{"compound": "CdHg2SeTe2", "space_group": "C2", "system": "Al substituting for Cd, 1 in 4", "method": "OFR2", "remark": "doubtful: it includes the strain energy of another functional's geometry", "substitutional energy [eV]": 0.6}
{"compound": "BaYP2O8", "space_group": "P-3m1, no. 164", "system": "N substituting for O (1-fold site), 1 in 24", "method": "GGA-PBEsol", "substitutional energy [eV]": 4.7}